First-principles data

DFT (LDA) run on TiSnS4 [Pnc2], Al substituting for Sn, 1 in 4 finished: density of states within about 0.4 eV of the Fermi energy = 0.382 states/eV per atom
DFT-HSE06 run on Nb3WV2C6 [Pm] finished: density of states within about 0.4 eV of the Fermi energy = 0.323 states/eV per atom
DFT (LDA) run on hcp Ru [P63/mmc] finished: density of states within about 0.4 eV of the Fermi energy = 0.813 states/eV per atom
r2SCAN+rVV10 run on HfMoSn2Se8 [C2/m] finished: density of states within about 0.4 eV of the Fermi energy = 0.374 states/eV per atom, spin polarization near EF = 41.13 %, maximum local spin moment = 1.708 μ_B
DFT-PBEsol run on Mn23C6 [Fm-3m], Pt-on-Mn substitution (PtMn) (3-fold site), sublattice concentration 1/23 (remark: doubtful) finished: density of states within about 0.4 eV of the Fermi energy = 1.064 states/eV per atom, spin polarization near EF = 4.86 %, cell spin magnetic moment = 9.594 μ_B, maximum local spin moment = 2.020 μ_B
DFT-PBEsol run on Sc3CoAl3Sn2 [P31m], Ga substituting for Al, 1 in 9 finished: density of states within about 0.4 eV of the Fermi energy = 0.450 states/eV per atom
WC run on Y5Ge3O [P63/mcm], N-on-O substitution (NO), sublattice concentration 1/4 finished: density of states within about 0.4 eV of the Fermi energy = 0.366 states/eV per atom
AM05 run on Ni31Si12 [P321], neutral Ni vacancy (site 2 of 8), 43-atom cell finished: density of states within about 0.4 eV of the Fermi energy = 0.675 states/eV per atom